PBEsol run on MoNiSi (space group F-43m) finished: magnetic moment = 0.44 μB per atom
r2SCAN run on 1T-HfSe2, two-dimensional (2D) nanosheet, 3 layers thick finished: electron affinity = 5.07 eV
RPBE run on PtCoO2 (space group R-3m), N(O) defect, doped with 7.14% nitrogen (remark: doubtful) finished: density of states within about 0.4 eV of the Fermi level = 0.316 states/eV per atom
PBEsol run on AgCuAl3 (space group P3m1) finished: density of states within about 0.2 eV of the Fermi level = 0.302 states/eV per atom, shear modulus (Hill average) = 28.00 GPa, Young's modulus (Hill average) = 76.89 GPa, elastic constant C11 = 152.0 GPa, elastic constant C12 = 90.26 GPa, elastic constant C13 = 61.39 GPa
MS2 run on VTaTe4 (space group P2/m), two-dimensional (2D) nanosheet, 2 layers thick finished: density of states within about 0.2 eV of the Fermi level = 0.400 states/eV per atom, spin polarisation near the Fermi level = 9.59 %, largest spin moment on one atom = 1.558 μB
LDA run on Sr3HfTi2O9 (space group P-3m1), Ni substituting for Ti, 1 in 4 finished: calculated widest gap near the Fermi level = 1.122 eV, calculated gap between filled and empty levels = 1.122 eV
PBEsol run on Li2AuGa (space group F-43m), Cd substituting for Ga, 1 in 8 finished: density of states within about 0.4 eV of the Fermi level = 0.296 states/eV per atom
PBEsol run on SnPb5S4Se2 (space group Cmmm) finished: shear modulus (Hill average) = 30.71 GPa, Young's modulus (Hill average) = 78.35 GPa, highest zone-centre vibration of the computed cell = 193.7 cm⁻¹, energy of mixing from Pb3S2Se and Sn3S2Se in the I4/mmm structure = -1.973 meV/atom, Poisson's ratio (Hill average) = 0.276, longitudinal speed of sound in a polycrystal = 3.611 km/s
r2SCAN run on WReO6 (space group P4/mmm) finished: calculated band gap = 0.00 eV
PET-OMat-S (machine-learned potential) run on In3PAsSb (space group P3m1), neutral Sb vacancy, 24-atom cell, from the pure elements finished: formation energy = 1.56 eV
PBE run on TiTaAl4(100) (space group P2/m), 6.0 Å thick (remark: doubtful: it includes the strain energy of another functional's geometry) finished: surface energy = 1.70 J/m²
PBE run on BAl2P2As(100) (space group Imm2), 5.5 Å thick (remark: doubtful: it includes the strain energy of another functional's geometry) finished: surface energy = 0.94 J/m²
PBE+D3(BJ) run on ordered GaTe0.25Se0.75 (space group P3m1), V(Se)^{×} defect (site 3 of 3), 32-atom supercell finished: mean outward shift of the defect site's first shell of neighbours = -0.192 Å, largest shift of a host atom = 0.194 Å
WC run on bulk Janus 3R-MoSSe, two-dimensional (2D) nanosheet, 2 layers thick (remark: doubtful) finished: ionization energy = 4.51 eV
PBE run on 2H-SiC (space group P6_3mc) finished: calculated band gap = 2.25 eV; vs experiment: band gap 3.2 eV (2H)
PBE run on PtPdSi2 (space group Pmn2_1) (remark: doubtful: it includes the strain energy of another functional's geometry) finished: formation energy = -0.58 eV per atom
PBE+D3(BJ) run on zinc-blende InP (space group F-43m), (110) surface, 12.5 Å film (remark: doubtful: it includes the strain energy of another functional's geometry) finished: surface energy = 0.81 J/m²; vs experiment: surface energy 0.86 J/m² (single crystal, (110) face, indentation bend fracture)
LDA run on ordered CsPbBr0.25Cl2.75 (space group Pm) finished: electron effective mass = 0.75 electron masses
PET-OMat-S (machine-learned potential) run on CoNiSi4 (space group P4/mmm) finished: volume = 12.9 Å³ per atom
HSE06 run on Sb2Te3 (space group R-3m), sheet, 1 layer finished: ionization energy = 5.12 eV
r2SCAN run on pyrite-type NiS2 (space group Pa-3), (110) surface, 5.9 Å film finished: work function = 5.17 eV
LDA run on FeB-type TiSi(001) (space group Pnma), 4.9 Å thick finished: density of states within about 0.2 eV of the Fermi level = 1.181 states/eV per atom
PET-OMAD-S (machine-learned potential) run on Ag2PdSn (space group Pmmn) finished: lowest optical phonon at the zone centre (negative if imaginary) = 54.72 cm⁻¹
LDA run on BiSb3Se6, Sn(Sb) defect (site 1 of 3) in a sheet, on 1 of 6 sublattice sites finished: work function = 5.54 eV